Simulation summary

Task: estimate the r²SCAN+rVV10 result for zinc-blende MgSe (F-43m).
Answer: density 3.30 g/cm³, energy above competing phases 19 meV/atom and cohesive energy 3.71 eV/atom
In the lab, MgSe (phase not stated) shows a density of 4.21 g/cm³ and a cohesive energy of 662 kJ/mol, or 3.43 eV per atom (heats of formation).

Q: What does r²SCAN+U give for MgFeBr4 (R-3m)?
A: The density is 4.02 g/cm³ and the energy above competing phases is 1 meV/atom.

Task: estimate the r2SCAN result for ScHf2Sb (Cmcm).
Answer: density 9.76 g/cm³, cohesive energy 5.19 eV/atom and states at Fermi level 0.537 per eV per atom

Task: estimate the r2SCAN result for U2Tc (Cmmm).
Answer: density 16.93 g/cm³, energy above competing phases 141 meV/atom, cohesive energy 5.70 eV/atom and states at Fermi level 1.54 per eV per atom

Q: What does r2SCAN give for ZrRuCu (Cmcm)?
A: The density is 8.87 g/cm³, the energy above competing phases is 211 meV/atom, the cohesive energy is 5.56 eV/atom and the states at Fermi level is 0.65 per eV per atom.

Task: estimate the r2SCAN result for CoInF6 (R-3).
Answer: density 4.56 g/cm³, energy above competing phases 14 meV/atom and cohesive energy 4.02 eV/atom

Task: estimate the r²SCAN+rVV10 result for CeAgPO (R-3m).
Answer: density 6.99 g/cm³, energy above competing phases 86 meV/atom and cohesive energy 5.32 eV/atom

Q: What does r²SCAN+rVV10 give for Ga4SiSb2Se (I-42m)?
A: The density is 5.09 g/cm³, the energy above competing phases is 52 meV/atom and the cohesive energy is 3.37 eV/atom.

Task: estimate the r2SCAN result for Ba2NiRuO6 (Fm-3m).
Answer: density 6.88 g/cm³, energy above competing phases 61 meV/atom, cohesive energy 5.20 eV/atom and states at Fermi level 0.69 per eV per atom

Task: estimate the r2SCAN result for NaAuGe (Imm2).
Answer: density 8.07 g/cm³, energy above competing phases -46 meV/atom, cohesive energy 3.12 eV/atom and states at Fermi level 0.26 per eV per atom

Task: estimate the r2SCAN result for Er6BeS5 (C2/m).
Answer: density 7.88 g/cm³, energy above competing phases -11 meV/atom and states at Fermi level 0.28 per eV per atom

Q: What does r2SCAN give for PuHg8 (I4/mmm)?
A: The density is 13.61 g/cm³, the energy above competing phases is -12 meV/atom, the cohesive energy is 0.92 eV/atom and the states at Fermi level is 0.61 per eV per atom.